Crystal  Symmetry  Case  Functional  Remark  E_vac − E_VBM [eV]  observed
1T-SnSe2  -  freestanding sheet, 2L  HSE06@PBE  -  6.37  -
PbSnTe2  P4/mmm  (110) surface, 13.0 Å film  PBE  -  4.29  -
(11-20) CuPt-ordered Ga0.5Al0.5As surface  -  thickness t = 6.1 Å  HSE06  -  5.61  -
ordered In0.5Ga0.5S0.5Se0.5  R3m  freestanding sheet, 2L  PBE+D3  doubtful  5.29  -
(010) β-PtI2 surface  P2_1/c  thickness t = 12.8 Å  PBEsol  -  5.50  -
TiSTe  -  neutral titanium vacancy (V_Ti) in a sheet, biaxial strain ε_∥ = +3%, cell size 36 atoms  PBEsol  doubtful  5.53  -
YScAlN3  C2/m  (100) surface, 9.6 Å film  PBE  -  3.18  -
(010) TiSiO4 surface  Pmn2_1  thickness t = 9.0 Å  r2SCAN  -  8.00  -
AlGa5Se3S3  -  freestanding sheet  PBEsol  doubtful  5.57  -
(010) ordered Sn0.5Ge0.5Te surface  Cm  thickness t = 8.5 Å  HSE06@PBE  -  4.58  -
(100) InAl2As3 surface  I-4m2  thickness t = 8.2 Å  HSE06@PBE  -  5.52  -
(11-20) delafossite LaCuO2 surface  -  thickness t = 5.8 Å  HSE06  -  4.30  -
SnO  Pmn2_1  freestanding sheet, 1 layer thick  HSE06@PBE  -  6.03  SnO (P4/nmm): ionisation energy 4.65 eV (film, p-type, measured in air, photoelectron spectroscopy in air)
ordered InTe0.5Se0.25S0.25  Cm  freestanding sheet, 2L  LDA  doubtful  5.04  -
α-quartz SiO2  P3221  (0001) surface, 5.5 Å film  HSE06@PBE  -  9.64  SiO2 (amorphous): ionisation energy 9.4 eV
(100) HInO2 surface  Pmn2_1  thickness t = 8.2 Å  HSE06@PBE  -  7.55  -